Computed values

Task: estimate the DFT (r2SCAN) result for PdMnSc2 (P4/mmm).
Answer: elastic constant (C11) 124 GPa, elastic constant (C12) 64.1 GPa, elastic constant (C13) 65.6 GPa, elastic constant (C33) 120 GPa, elastic constant (C44) 41.6 GPa and elastic constant (C66) 47.2 GPa

Task: estimate the DFT (r2SCAN) result for CuRh2Mg6 (P42/mnm).
Answer: elastic constant (C11) 131 GPa, elastic constant (C12) 38.4 GPa, elastic constant (C13) 60.5 GPa, elastic constant (C33) 116 GPa, elastic constant (C44) 48.6 GPa and elastic constant (C66) 5.9 GPa

Task: estimate the r²SCAN+rVV10 result for Bi4Te5Se (C2/m).
Answer: elastic constant (C44) 23.5 GPa, elastic constant (C55) 15.3 GPa, elastic constant (C66) 18.0 GPa, elastic constant (C15) 0.3 GPa, elastic constant (C25) -8.1 GPa and elastic constant (C35) -9.1 GPa

Task: estimate the DFT (r2SCAN) result for LuNiAl2 (Cmcm).
Answer: elastic constant (C11) 193 GPa, elastic constant (C12) 69.3 GPa, elastic constant (C13) 91.6 GPa, elastic constant (C22) 165 GPa, elastic constant (C23) 54.5 GPa and elastic constant (C33) 177 GPa

Task: estimate the r²SCAN+U result for Ni3Sr2F10 (C2/m).
Answer: elastic constant (C11) 156 GPa, elastic constant (C12) 62.6 GPa, elastic constant (C13) 52.5 GPa, elastic constant (C22) 132 GPa, elastic constant (C23) 62.9 GPa and elastic constant (C33) 125 GPa

Task: estimate the r²SCAN+rVV10 result for Tb(NO3)3 (P21/c).
Answer: elastic constant (C11) 50.4 GPa, elastic constant (C12) 19.0 GPa, elastic constant (C13) 13.9 GPa, elastic constant (C22) 95.8 GPa, elastic constant (C23) 7.1 GPa and elastic constant (C33) 47.4 GPa

Task: estimate the DFT (r2SCAN) result for AgAsSeS (Pm).
Answer: elastic constant (C46) 2.5 GPa

Task: estimate the DFT (r2SCAN) result for SnGaTi4C2 (P-6m2).
Answer: elastic constant (C11) 309 GPa, elastic constant (C12) 78.9 GPa, elastic constant (C13) 71.4 GPa, elastic constant (C33) 286 GPa and elastic constant (C44) 109 GPa

Q: What does r²SCAN+U give for NiAg3F6 (P21/c)?
A: The elastic constant (C46) is 7.7 GPa.

Q: What does DFT (r2SCAN) give for Mg6RhPt (I4/mmm)?
A: The elastic constant (C11) is 121 GPa, the elastic constant (C12) is 39.1 GPa, the elastic constant (C13) is 50.0 GPa, the elastic constant (C33) is 54.0 GPa, the elastic constant (C44) is 54.9 GPa and the elastic constant (C66) is 45.6 GPa.

Task: estimate the DFT (r2SCAN) result for BiRhSc (F-43m).
Answer: elastic constant (C11) 172 GPa, elastic constant (C12) 78.0 GPa and elastic constant (C44) 32.3 GPa

Q: What does DFT (r2SCAN) give for WVAs4 (Cm)?
A: The elastic constant (C46) is 15.1 GPa.

Task: estimate the r²SCAN+U result for clinopyroxene CoGeO3.
Answer: elastic constant (C46) 17.5 GPa

Task: estimate the DFT (r2SCAN) result for In7Mg12Ba2 (P-3) (remark: elastically unstable).
Answer: elastic constant (C15) -5.4 GPa

Task: estimate the DFT (r2SCAN) result for Y5PdS4 (C2/m).
Answer: elastic constant (C11) 138 GPa, elastic constant (C12) 73.4 GPa, elastic constant (C13) 51.8 GPa, elastic constant (C22) 151 GPa, elastic constant (C23) 43.2 GPa and elastic constant (C33) 158 GPa

Task: estimate the DFT (r2SCAN) result for Sn2IrRhSr (P4/nmm).
Answer: elastic constant (C11) 143 GPa, elastic constant (C12) 82.4 GPa, elastic constant (C13) 95.6 GPa, elastic constant (C33) 148 GPa, elastic constant (C44) 33.1 GPa and elastic constant (C66) 35.6 GPa

Task: estimate the r²SCAN+rVV10 result for Sr2PtGa (R3m).
Answer: elastic constant (C11) 59.1 GPa, elastic constant (C12) 39.5 GPa, elastic constant (C13) 14.0 GPa, elastic constant (C33) 26.2 GPa, elastic constant (C44) 4.6 GPa and elastic constant (C14) 2.0 GPa

Q: What does DFT (r2SCAN) give for IrMn3Si (P213)?
A: The elastic constant (C11) is 243 GPa, the elastic constant (C12) is 98.4 GPa and the elastic constant (C44) is 85.2 GPa.

Q: What does DFT (r2SCAN) give for PdTeO4 (P21/c)?
A: The elastic constant (C44) is 108 GPa, the elastic constant (C55) is 85.4 GPa, the elastic constant (C66) is 111 GPa, the elastic constant (C15) is 26.6 GPa, the elastic constant (C25) is -21.7 GPa and the elastic constant (C35) is 37.4 GPa.

Task: estimate the DFT (r2SCAN) result for AlNi6Nb (P4/mmm).
Answer: elastic constant (C11) 320 GPa, elastic constant (C12) 160 GPa, elastic constant (C13) 171 GPa, elastic constant (C33) 303 GPa, elastic constant (C44) 146 GPa and elastic constant (C66) 136 GPa

Task: estimate the DFT (r2SCAN) result for ordered Hf0.5Ti0.5Al2 (F-43m).
Answer: elastic constant (C11) 275 GPa, elastic constant (C12) 49.4 GPa and elastic constant (C44) 100 GPa

Q: What does DFT (r2SCAN) give for Sc4PSe2S (P2/m)?
A: The elastic constant (C46) is 21.9 GPa.

Q: What does DFT (r2SCAN) give for RuFeMg2As2 (C2/m)?
A: The elastic constant (C11) is 167 GPa, the elastic constant (C12) is 66.6 GPa, the elastic constant (C13) is 75.4 GPa, the elastic constant (C22) is 154 GPa, the elastic constant (C23) is 59.1 GPa and the elastic constant (C33) is 177 GPa.

Task: estimate the DFT (r2SCAN) result for Ga3IrSr3 (C2/m).
Answer: elastic constant (C46) 3.5 GPa

Task: estimate the r²SCAN+rVV10 result for Mg2In3Bi4 (C2/m) (remark: elastically unstable).
Answer: elastic constant (C44) 9.9 GPa, elastic constant (C55) 13.2 GPa, elastic constant (C66) -1.4 GPa, elastic constant (C15) -7.6 GPa, elastic constant (C25) 6.6 GPa and elastic constant (C35) -3.7 GPa

Q: What does DFT (r2SCAN) give for ZnCa (Pnma)?
A: The elastic constant (C11) is 36.3 GPa, the elastic constant (C12) is 35.3 GPa, the elastic constant (C13) is 24.5 GPa, the elastic constant (C22) is 55.0 GPa, the elastic constant (C23) is 27.8 GPa and the elastic constant (C33) is 50.0 GPa.

Task: estimate the r²SCAN+rVV10 result for AuBaP (Cmcm).
Answer: elastic constant (C11) 92.7 GPa, elastic constant (C12) 9.7 GPa, elastic constant (C13) 9.4 GPa, elastic constant (C22) 102 GPa, elastic constant (C23) 50.9 GPa and elastic constant (C33) 67.5 GPa

Q: What does DFT (r2SCAN) give for SrAgS2O8 (P-1)?
A: The elastic constant (C24) is -1.1 GPa, the elastic constant (C25) is -3.9 GPa, the elastic constant (C26) is 1.1 GPa, the elastic constant (C34) is -14.6 GPa, the elastic constant (C35) is -1.7 GPa and the elastic constant (C36) is 1.3 GPa.

Task: estimate the DFT (r2SCAN) result for GaInMgS4 (Imma).
Answer: elastic constant (C44) 51.8 GPa, elastic constant (C55) 48.6 GPa and elastic constant (C66) 25.2 GPa

Q: What does DFT (r2SCAN) give for TlRb3O3 (P21/c)?
A: The elastic constant (C44) is 14.0 GPa, the elastic constant (C55) is 16.2 GPa, the elastic constant (C66) is 4.7 GPa, the elastic constant (C15) is 3.7 GPa, the elastic constant (C25) is 1.9 GPa and the elastic constant (C35) is 2.0 GPa.

Task: estimate the DFT (r2SCAN) result for SnGaAg2Ba (Imm2).
Answer: elastic constant (C44) 20.7 GPa, elastic constant (C55) 29.2 GPa and elastic constant (C66) 14.1 GPa

Q: What does DFT (r2SCAN) give for Sc2CrHfS6 (R3)?
A: The elastic constant (C15) is -2.8 GPa.